Computed values

Crystal & Space group & Theory & Result \\
\hline
GdCo2Si2 & I4/mmm, no. 139 & r²SCAN & interband ε2 (3 eV) 11; interband ε2 (5 eV) 7.2 \\
Au2GaAl & R3m, no. 160 & r²SCAN & interband ε2 (0.5 eV) 61; interband ε2 (0.75 eV) 43; interband ε2 (1 eV) 57; interband ε2 (1.25 eV) 47; interband ε2 (1.5 eV) 34; interband ε2 (2 eV) 18 \\
Hf6IrGa2 & P-62m, no. 189 & r²SCAN & interband ε2 (0.5 eV) 63; interband ε2 (0.75 eV) 35; interband ε2 (1 eV) 24; interband ε2 (1.25 eV) 22; interband ε2 (1.5 eV) 19; interband ε2 (2 eV) 17 \\
La2Pt4CuGe3 & P-4m2 & r²SCAN & interband ε2 (0.5 eV) 57; interband ε2 (0.75 eV) 41; interband ε2 (1 eV) 26; interband ε2 (1.25 eV) 21; interband ε2 (1.5 eV) 20; interband ε2 (2 eV) 14 \\
Ni3AuN & Pmmm, no. 47 & r²SCAN & interband ε2 (0.5 eV) 40; interband ε2 (0.75 eV) 54; interband ε2 (1 eV) 46; interband ε2 (1.25 eV) 34; interband ε2 (1.5 eV) 27; interband ε2 (2 eV) 18 \\
Bi2SbTe3 & P-3m1, no. 164 & r²SCAN+rVV10 & interband ε2 (0.5 eV) 25; interband ε2 (0.75 eV) 26; interband ε2 (1 eV) 27; interband ε2 (1.25 eV) 32; interband ε2 (1.5 eV) 43; interband ε2 (2 eV) 56 \\
PtAg3Au4 & Immm, no. 71 & r²SCAN & interband ε2 (3 eV) 6.3; interband ε2 (5 eV) 4.7 \\
CsCl-type CoBe & - & r²SCAN & interband ε2 (3 eV) 14; interband ε2 (5 eV) 4.0 \\